DFT results

| Crystal | Theory | Remark | Result |
|---|---|---|---|
| the gas-phase ligand exchange WBr5 + SiH3N(CH3)2 → W(N(CH3)2)Br4 + SiH3Br | r²SCAN-D4//ωB97X-D3(BJ) (ωB97X-V for some structures) | not checked against measurements; strong spin-orbit coupling is left out | Δ‡H at 298 K (doublet PES, referenced to separated reactants) 10.4 kJ mol⁻¹ |
| vapor-phase oxidative addition (OA) step RuCl2(CO)2 + CH3CH2I → Ru(C2H5)Cl2I(CO)2 | ωB97M-V//ωB97X-D3(BJ) | this method missed its lab check on activation energies; backside and radical paths weren't searched | Δ‡H at 298 K (singlet PES, referenced to separated reactants) 27.7 kJ mol⁻¹ |
| metathesis reaction VOCl3 + SiH2Cl2 → VH(O)Cl2 + SiHCl3 in the gas phase | PBE0-D3(BJ)//ωB97X-D3(BJ) | not checked against measurements | Δ‡H at 298 K (singlet PES, referenced to separated reactants) 85.5 kJ mol⁻¹ |
| the gas-phase abstraction Co(EtCp)2 + H → Co(cyclo[C(CH2CH2)CHCHCHCH])(EtCp) + H2 | PBE0-D3(BJ)//ωB97X-D3(BJ) | the same calculation in ωB97M-V missed its lab check on activation energies | enthalpy of activation at 298 K (triplet pathway, from separated reactants) 27.1 kJ mol⁻¹ |
| vapor-phase oxidative addition (OA) step IrH(PF3)3 + NH3 → IrH2(NH2)(PF3)3 | ωB97M-V//ωB97X-D3(BJ) | this method missed its lab check on activation energies; a lower saddle may exist; strong spin-orbit coupling is left out | enthalpy of activation at 298 K (triplet pathway, from separated reactants) 308.5 kJ mol⁻¹ |
| gas-phase reaction between Hf(CH3O)4 and NH2 yielding Hf(CH3O)3(HCHO) and NH3 by abstraction | PW6B95-D3(BJ)//ωB97X-D3(BJ) | the same calculation in ωB97M-V missed its lab check on activation energies | Δ‡H at 298 K (doublet PES, referenced to separated reactants) -24.1 kJ mol⁻¹ |
| protolytic elimination of HI from SiH2I2 + PH3 to form PH2SiH2I in the gas phase | r²SCAN-D4//ωB97X-D3(BJ) | the same calculation in ωB97M-V missed its lab check on activation energies | Δ‡H at 298 K (singlet PES, referenced to separated reactants) 81.9 kJ mol⁻¹ |
| metathesis reaction NbF5 + BBr3 → NbBrF4 + BBr2F in the gas phase | ωB97M-V//ωB97X-D3(BJ) | not checked against measurements | Δ‡H at 298 K (singlet PES, referenced to separated reactants) -6.0 kJ mol⁻¹ |